Q: What does r²SCAN give for the 11 O atoms (those within 4 Å of the defect) at an O vacancy (charge +2; the missing O was bonded to 1 In, 1 Ga and 2 Zn; nearest metals Zn at 1.5 Å, Ga at 2.3 Å, In at 2.4 Å, Ga at 3.2 Å and Zn at 3.3 Å) in amorphous InGaZnO4 of low density (5.53 g/cm³) (remark: not checked against measurements; a learned potential made the glass; without the cell's charged background, about 0.2 eV higher per unit of positive charge)?
A: The average initial-state O 1s BE shift vs. the same atoms in the defect-free cell is 0.13 eV.

Task: estimate the r²SCAN result for the 12 O atoms (those within 4 Å of the defect) at an O vacancy holding one H (charge +1; as H on metal; the missing O was bonded to 3 In and 1 Zn; nearest metals In at 1.8 Å, In at 2.0 Å, Zn at 2.2 Å, In at 2.4 Å and In at 3.4 Å) in amorphous In-Zn mixed oxide with a molar In-to-Zn ratio of 5:1 (remark: not checked against measurements; a learned potential made the glass; includes a lasting rearrangement of the glass; without the cell's charged background, about 0.2 eV higher per unit of positive charge).
Answer: average initial-state O 1s BE shift vs. the same atoms in the defect-free cell 0.10 eV

Task: estimate the r²SCAN result for the 12 non-hydroxyl O atoms (those within 4 Å of the defect) at interstitial H (charge -1; as a hydroxyl; nearest metals Ga at 2.4 Å, Ga at 2.5 Å, In at 2.6 Å, Ga at 2.7 Å and In at 2.9 Å) in amorphous 2:3:1 indium-gallium-zinc oxide (remark: not checked against measurements; a learned potential made the glass; it may ionize in a larger cell; metals trap two of the electrons, and in HSE06 such forms are almost never as stable as charge +1; without the cell's charged background, about 0.2 eV higher per unit of positive charge).
Answer: average initial-state O 1s BE shift vs. the same atoms in the defect-free cell -0.09 eV

Task: estimate the r²SCAN result for the 13 non-hydroxyl O atoms (those within 4 Å of the defect) at interstitial H (charge -1; as a hydroxyl; nearest metals In at 2.2 Å, In at 2.5 Å, Zn at 2.5 Å, In at 2.9 Å and Zn at 3.2 Å) in amorphous In-Zn mixed oxide with a molar In-to-Zn ratio of 2:1 (remark: not checked against measurements; a learned potential made the glass; it may ionize in a larger cell; metals trap two of the electrons, and in HSE06 such forms are almost never as stable as charge +1; without the cell's charged background, about 0.2 eV higher per unit of positive charge).
Answer: average initial-state O 1s BE shift vs. the same atoms in the defect-free cell 0.02 eV